First-principles data

crystal; system; functional; remark; vacuum-level shift ΔE_vac from the unmodified surface, with the slab-interior potential as reference [eV]
4H-SiC(000-1) with one H on each top C atom, after adsorbing 2.0 HCl per nm²; cell area 0.98 nm²; rev-vdW-DF2//r2SCAN+rVV10; "a rebuilt layer, which a real surface needn't reach; on the hexagonally stacked one of this polytype's two terraces; r2SCAN+rVV10 missed its lab check on level shifts"; 1.27
m-WO3(001), initially bare, θ(HBr) = 2.8 nm⁻²; cell area 1.08 nm²; RPBE//r2SCAN+rVV10; -; 0.07
α-cristobalite SiO2(101) precovered with 4.9 F/nm², with 1.8 O/nm² each then replaced by 2 F; cell area 1.63 nm²; RPBE//r2SCAN+rVV10; -; 0.09
AlN(10-10), with one F on each top Al and one H on each top N, after replacing 3.2 N per nm² by 3 F each; 0.93 nm² cell; RPBE//r2SCAN+rVV10; a rebuilt layer, which a real surface needn't reach; 0.93
Ge(111), with one H on each top Ge atom, after replacing 4.8 H per nm² by F; 1.25 nm² cell; RPBE//r2SCAN+rVV10; r2SCAN+rVV10 missed its lab check on level shifts; 1.75
diamond(111), with one H on each top C atom, after adsorbing 2.3 HF per nm²; 0.88 nm² cell; RPBE//r2SCAN+rVV10; "a rebuilt layer, which a real surface needn't reach; r2SCAN+rVV10 missed its lab check on level shifts"; 0.89
initially bare tetragonal SrTiO3(001), TiO2-ended, after adsorbing 2.5 HBr per nm²; 1.21 nm² cell; rev-vdW-DF2//r2SCAN+rVV10; a rebuilt layer, which a real surface needn't reach; 0.96
initially bare rutile-phase SnO2(110) with O replaced by Br (2 Br per O) at an areal density of 0.8 O nm⁻²; cell area 1.29 nm²; RPBE//r2SCAN+rVV10; sensitive to the slab's thickness; 0.09
initially adsorbate-free β-Si3N4(0001) surface in a rearranged configuration, carrying adsorbed Cl at 12.0/nm²; cell area 1.50 nm²; rev-vdW-DF2//r2SCAN+rVV10; a rebuilt layer, which a real surface needn't reach; 0.45